{"compound": "ruthenium", "space_group": "P63/mmc", "system": "S bound to a monovacancy, S adjacent to 9 Ru", "method": "DFT (r2SCAN)", "d_min(S-Ru) [Å]": 2.35, "off-centre distance of sulfur from the closest ideal ruthenium site (vacated) [Å]": 0.49}